First-principles data

With r2SCAN, we obtain for Ge_i migration in tetragonal Nb4N3 in I4/mmm (remark: not checked against measurements; a lower path may be missing) a migration barrier within the (001) plane of 3.97 eV, an upper limit on the migration energy for diffusion in all three dimensions of 5.81 eV and a highest saddle-point energy along the Ge diffusion path relative to bulk Ge of 7.71 eV. Calculations on interstitial vanadium diffusion in hexagonal AlTi2C in P63/mmc with RPBE on r²SCAN geometries (remark: not checked against measurements) yield a migration barrier within the (001) plane of 0.42 eV, an upper limit on the migration energy for diffusion in all three dimensions of 4.80 eV and a highest saddle-point energy along the V diffusion path relative to bulk V of 2.53 eV. Calculations on Ti migration by the interstitial mechanism in rutile GeO2 in P42/mnm (path: the lowest for long-range travel along one line, charge +2) with HSE06 (remark: not checked against measurements) yield a diffusion energy barrier of 1.90 eV, a volume of migration, defined as +∂E_m/∂p of -5.5 Å^3, a slope of migration energy vs. tensile biaxial strain in the (001) plane of 3 meV/%, a lowest (signed) strain coefficient of the migration energy among orientations, under uniaxial tension along [100] of -75 meV/% and a largest (most positive) strain coefficient of the migration energy among orientations, under uniaxial tension along [100] of 77 meV/%. Calculations on Rh migration by the interstitial mechanism in HfC in Fm-3m with RPBE on r²SCAN geometries (remark: not checked against measurements) yield a barrier to long-range 3D migration of 1.54 eV, a highest saddle-point energy along the Rh diffusion path relative to bulk Rh of 8.58 eV, an energy of the true interstitial relative to the lowest-energy configuration, in which it occupies a host site of 1.02 eV and an interstitial migration energy E_m along a path that never takes a substitutional site of 0.53 eV. Calculations on vanadium diffusion via vacancies in cubic AlMo3 in Pm-3n (substitutional on the Mo site, paired with V_Mo) with PBEsol on r²SCAN geometries (remark: not checked against measurements; an upper bound; activation energies built on it missed their lab check) yield a barrier to long-range 3D migration of 3.26 eV and an E_saddle,max (solute hops) − E_min (solute–vacancy pair) of 3.06 eV. With optB86b-vdW on r²SCAN geometries, we obtain for Y migration by the vacancy mechanism in VN in P-6m2 (on V's site, paired with a vacancy of V) (remark: not checked against measurements; a structure wasn't relaxed in its final electronic state; activation energies built on it missed their lab check) a migration barrier within the (001) plane of 2.95 eV, an upper limit on the migration energy for diffusion in all three dimensions of 3.30 eV and an E_saddle,max (solute hops) − E_min (solute–vacancy pair) of 1.19 eV. With PBEsol, we obtain for diffusion of the pair of substitutional Ti and a vacancy on Ni sites along the Σ5 (210)[001] symmetric tilt grain boundary in CsCl-type NiAl (remark: not checked against measurements; the defect's lowest form includes an antisite, and might come apart; a path might leave an antisite behind; a lower path may exist) a barrier height for diffusive migration along [001] of 2.17 eV, a barrier height for diffusive migration along [1-20] of 2.94 eV, an excess migration barrier over bulk for the easiest direction of -0.57 eV and a migration barrier in the easiest direction minus the bulk's, plus the segregation energy of -1.88 eV. Calculations on zirconium diffusion via vacancies in tetragonal iridium dioxide (IrO2) in P42/mnm (substitutional on the Ir site, paired with V_Ir) with optB86b-vdW on r²SCAN geometries (remark: not checked against measurements; a structure wasn't relaxed in its final electronic state; activation energies built on it missed their lab check) yield an energy barrier for migration parallel to [001] of 4.74 eV, an upper limit on the migration energy for diffusion in all three dimensions of 4.74 eV and an E_saddle,max (solute hops) − E_min (solute–vacancy pair) of 2.60 eV. Calculations on Pt_i migration in hexagonal AlTa2C in P63/mmc with RPBE on r²SCAN geometries (remark: not checked against measurements) yield a migration barrier within the (001) plane of 0.56 eV, an upper limit on the migration energy for diffusion in all three dimensions of 10.51 eV and a highest saddle-point energy along the Pt diffusion path relative to bulk Pt of 0.46 eV. Calculations on Mn migration by the interstitial mechanism in TiSi in Pnma (axes b < c < a) with r2SCAN (remark: not checked against measurements) yield an energy barrier for migration parallel to [010] of 1.35 eV, a barrier to long-range 3D migration of 1.92 eV and a highest saddle-point energy along the Mn diffusion path relative to bulk Mn of 4.55 eV. Calculations on Pt migration by the interstitial mechanism in MoC in P-6m2 with RPBE on r²SCAN geometries (remark: not checked against measurements) yield a migration barrier within the (001) plane of 1.63 eV, a barrier to long-range 3D migration of 3.09 eV, a highest saddle-point energy along the Pt diffusion path relative to bulk Pt of 11.14 eV, an energy of the true interstitial relative to the lowest-energy configuration, in which it occupies a host site of 1.18 eV and an interstitial migration energy E_m along a path that never takes a substitutional site of 2.23 eV. Calculations on diffusion of the pair of substitutional Al and a vacancy on Si sites in bulk tetragonal WSi2 with r2SCAN (remark: this method missed its lab check) yield an energy barrier for migration of 0.67 eV. With r2SCAN, we obtain for migration of the complex of substitutional Cr and a vacancy on Al sites along the Σ3 (111) symmetric tilt grain boundary about [1-10] in CsCl-structured IrAl (remark: not checked against measurements) a barrier height for diffusive migration along [1-10] of 1.36 eV, a barrier height for diffusive migration along [11-2] of 1.36 eV, an excess migration barrier over bulk for the easiest direction of -2.20 eV and a migration barrier in the easiest direction minus the bulk's, plus the segregation energy of -0.69 eV. With r2SCAN, we obtain for diffusion of the pair of substitutional Ru and a vacancy on Al sites in bulk CsCl-type RhAl (remark: not checked against measurements; not relaxed in its magnetic state; a lower path may exist) an energy barrier for migration of 3.14 eV. Calculations on vacancy-assisted diffusion of substitutional calcium on aluminum sites in θ-aluminium oxide (path: the lowest for long-range travel along one line, charge -4) with HSE06 (remark: depends on the cell's size; not checked against measurements) yield a diffusion energy barrier of 3.16 eV. Calculations on potassium diffusion via vacancies in cubic ruthenium monosilicide (RuSi) in Pm-3m (substitutional on the Ru site, paired with V_Ru) with PBEsol on r²SCAN geometries (remark: not checked against measurements; an upper bound; activation energies built on it missed their lab check) yield a barrier to long-range 3D migration of 3.41 eV and an E_saddle,max (solute hops) − E_min (solute–vacancy pair) of 0.14 eV.